* Sc2ZrPt2 (P4/mbm): r²SCAN real dielectric function ε1(633 nm) -4.6, Im(ε) at 633 nm 19
* RhPtZn2 (Fm-3m): r²SCAN real dielectric function ε1(633 nm) -1.7, Im(ε) at 633 nm 21
* HfPt5Sb (P4/mmm): r²SCAN real dielectric function ε1(633 nm) 16, Im(ε) at 633 nm 28
* TiPtZn (Cmcm): r²SCAN real dielectric function ε1(633 nm) 0.98, Im(ε) at 633 nm 23
* Ca5Au2Ga (I4/mcm): r²SCAN real dielectric function ε1(633 nm) -8.8, Im(ε) at 633 nm 11
* Zr5NbRu6 (Immm): r²SCAN real dielectric function ε1(633 nm) 5.9, Im(ε) at 633 nm 24
* Nd3MnBi5 (P6_3/mcm): r²SCAN+rVV10 real dielectric function ε1(633 nm) 4.0, Im(ε) at 633 nm 22
* ZrPdPt2 (P4/mmm): r²SCAN real dielectric function ε1(633 nm) 26, Im(ε) at 633 nm 44